First-principles data

LaPdCuGa2 in P4/nmm, no. 129
functional: PBEsol
formation enthalpy: -0.64 eV/atom

(130)-oriented Ca2CdAs2 surface in Cmc21, no. 36
functional: r²SCAN+rVV10
specific surface energy: 0.85 J/m2

Ag3SnP7 in P21/m, no. 11
functional: HSE06
HSE06 hole complexity factor: 2.4
hole mass mh along the lowest-mass direction with the HSE06 hybrid functional: 0.34 m_e
largest principal hole effective mass (HSE06): 1.38 m_e
smallest HSE06-calculated vertical energy distance from the hole band to the next band near the VB edge: 0.06 eV
assured Nv*K* for holes (HSE06): 2.4
assured m*_DOS,h (HSE06): 1.15 m_e

titanium tin carbide MAX phase
functional: r2SCAN
formation enthalpy: -0.80 eV/atom